Computed values

Task: estimate the DFT-r2SCAN result for V_O[0] in post-aragonite barium carbonate (Wyck. 2b, frac. coords. 0.25 0.75 0.22, O-rich environment).
Answer: ΔEf without atomic relaxation 5.07 eV and change in net magnetisation 0.0 Bohr magnetons